| crystal | space group | system | theory | remark | result |
|---|---|---|---|---|---|
| ZnSiAsSb | R3m | +1% biaxial strain in the (0001) plane | PBE+D3(BJ) | - | electronic density of states near the Fermi level (within about 0.2 eV) 0.322 states/eV per atom; average Fermi velocity 4.308 10⁵ m/s |
| cadmium silicon diarsenide (CdSiAs2) | R3m, No. 160 | -2.4% (0001) biaxial strain | SCAN | - | electronic density of states near the Fermi level (within about 0.2 eV) 0.282 states/eV per atom |
| ReSTe | P-6m2, No. 187 | - | LDA | - | electronic density of states near the Fermi level (within about 0.2 eV) 0.850 states/eV per atom; maximum local spin moment 0.000 μB |
| GeBeSeTe | P-6m2 | - | LDA | - | electronic density of states near the Fermi level (within about 0.2 eV) 0.197 states/eV per atom |
| hcp hafnium metal | - | - | SCAN | - | electronic density of states near the Fermi level (within about 0.2 eV) 0.707 states/eV per atom |
| delta1-molybdenum mononitride | - | - | PBEsol | - | electronic density of states near the Fermi level (within about 0.2 eV) 0.535 states/eV per atom; average Fermi velocity 6.392 10⁵ m/s |
| Sn3Pb2Si | P3m1, No. 156 | - | PBE | - | electronic density of states near the Fermi level (within about 0.2 eV) 0.158 states/eV per atom |
| ScFeO3 | P4mm | - | PBEsol | not the ground state; doubtful | electronic density of states near the Fermi level (within about 0.2 eV) 0.307 states/eV per atom |